Calculated properties

GW (G0W0 from HSE06) predicts that BiNa$_2$SbSe$_4$ (P2/m, monoclinic) has a computed direct gap E$_g$,dir of 1.882 eV.

HSE predicts that Cd$_3$MgS$_2$Se$_2$ (R3m, rhombohedral) (at 1.5 GPa) has a computed direct gap E$_g$,dir of 1.877 eV.

HSE gives SnPb$_2$STe$_2$ (P3m1, trigonal) (under biaxial strain of +1.6% in the (0001) plane, other dimensions fixed) a computed direct gap E$_g$,dir of 0.905 eV, an E$_{strain}$ of 4.574 meV per atom and a mean in-plane normal stress in the tension-positive convention of 1.439 GPa.

HSE predicts that ZnHg$_2$MgCd$_2$S$_6$ (Cm, monoclinic) (ε$_{biax}$ = -1% in the (001) plane) has a computed direct gap E$_g$,dir of 1.846 eV.

B3PW91 predicts that BSi$_2$As (I-42d, tetragonal) has a computed direct gap E$_g$,dir of 1.091 eV.

HSE gives SnGe3Si6 (Imm2) a computed direct gap E$_g$,dir of 0.599 eV.

HISS gives Cd$_6$S$_5$Te (Cm, monoclinic) a computed direct gap E$_g$,dir of 1.503 eV.

LDA predicts that BTe (Fmm2, orthorhombic) has a computed direct gap E$_g$,dir of 2.225 eV.

PBE0 gives Zn2InNO2 (Cmc21) a computed direct gap E$_g$,dir of 2.363 eV.

DSH predicts that Rb$_3$TeF (Pm-3m, cubic) has a computed direct gap E$_g$,dir of 3.985 eV.

Hartree-Fock gives CdMg$_3$O$_4$ (P3m1, trigonal) (cell parameters taken from Mg$_3$ZnO$_4$) a computed direct gap E$_g$,dir of 10.69 eV.

GW (G0W0 from r2SCAN) predicts that ScYSrTe$_4$ (P2/m, monoclinic) (ε$_{biax}$ = +1.6% in the (001) plane) has a computed direct gap E$_g$,dir of 1.832 eV.

Experiment gives MgTe (F-43m) a band gap of 3.4 eV (zincblende, direct, low temperature). DSH gives zinc-blende magnesium telluride a computed direct gap E$_g$,dir of 3.711 eV.

r²SCAN gives Sr$_3$AsP (Pmmn, orthorhombic) a computed direct gap E$_g$,dir of 1.324 eV.

HSE predicts that CdIn$_2$F$_4$ (I4/mmm, tetragonal) (ε$_{biax}$ = +2.4% in the (001) plane) has a computed direct gap E$_g$,dir of 1.887 eV.

GW (G0W0 from r2SCAN) gives GaSrH$_5$ (P2$_1$, monoclinic) a computed direct gap E$_g$,dir of 5.273 eV.

HSE predicts that Ag$_2$SiS$_3$ (Cmc2$_1$, orthorhombic) has a computed direct gap E$_g$,dir of 2.814 eV.

HSE predicts that Pd$_3$Na$_2$O$_4$ (Immm, orthorhombic) (uniaxial [001] strain of +1%) has a computed direct gap E$_g$,dir of 1.960 eV, an E$_{strain}$ of 0.390 meV per atom and a stress along the uniaxial loading direction (positive for tension) of 1.008 GPa.

HSE predicts that Ca$_2$BN$_2$Br (R-3m, rhombohedral) has a computed direct gap E$_g$,dir of 4.371 eV.

RS-DDH gives IrTaSi (F-43m, cubic) a computed direct gap E$_g$,dir of 1.813 eV.

revTPSS gives SnGa$_2$Te (I-42d, tetragonal) (remark: doubtful: the gap is so narrow that the bands may be crossed or inverted) a computed direct gap E$_g$,dir of 0.052 eV.

MN12-SX predicts that Al$_4$P$_3$As (P-4m2, tetragonal) has a computed direct gap E$_g$,dir of 2.256 eV.

HISS predicts that IrNaTe$_2$ (P-3m1, trigonal) has a computed direct gap E$_g$,dir of 1.923 eV, an orientationally averaged effective hole mass (harmonic average) of 0.567 m_e, a Hill shear modulus of 31.39 GPa, a polycrystalline Young's modulus (Hill) of 78.92 GPa, a c$_{11}$ of 141.6 GPa and a c$_{12}$ of 43.28 GPa.

TASK predicts that Ta$_2$LiCsO$_6$ (Pmm2, orthorhombic) has a computed direct gap E$_g$,dir of 3.450 eV.